DFT results

Ru(0001), with a quarter layer of O in hcp hollows (2×2), surface Ru atom (bonded to O and 9 Ru, and to Cl of the adsorbate; 1.1 Å below the adsorbate-free surface's top heavy atom; one of 4 alike) beside reacted SiCl4 (split into Cl2Si (on O and Ru) and 2 × Cl (on Ru)), coverage 0.99 per nm² by PBEsol ΔSCF on r2SCAN+rVV10 geometries (remark: its lab check passed, but had no case like this; other products may be lower) => core-level Ru 3d5/2 binding energy (from the Fermi level, calibrated to one measured line) 280.11 eV, core-level Ru 3d5/2 binding-energy shift (relative to the substrate's own line) 0.12 eV